Simulation summary

| Formula | Case | Functional | Remark | r(C-H) at charge 0 [angstrom] | Harmonic C-H stretching-mode wavenumber (q = 0) [cm^-1] | Anharmonic C–H stretch-mode frequency at charge state 0 [cm^-1] | Harmonic C-D stretch wavenumber at charge state 0 [cm^-1] | Anharmonic C-D LVM wavenumber, q = 0 [cm^-1] |
|---|---|---|---|---|---|---|---|---|
| Si_2O≡Si• dangling bond with added CH<sub>3</sub>, near the HfO<sub>2</sub>/Si(001) interface | 0.5 Å into the Si from interface 1, the upper (001) face of Si against HfO2 | r2SCAN meta-GGA | one site in one model; this method missed its lab check | 1.090 | 3089 | 2971 | 2268 | 2204 |